Computed values

At the GGA-PBEsol level, Ga7P3As2Sb2 in R3m, No. 160 (remark: without LO-TO splitting) shows a top zone-centre optical mode of 359 1/cm.

According to PET-OMat-S (machine-learned potential), BaAuAgGe2 in I-4m2, No. 119 has a lowest zone-centre optic mode frequency (negative when imaginary) of 32.32 1/cm.

According to GGA-PBEsol, TiVCr4 in F-43m, No. 216 has an incompressibility of 230 GPa.

At the HSE level, MgHgZn2Te4 in P3m1 (-2% biaxial strain in the (0001) plane) shows a computed band gap of 1.29 eV.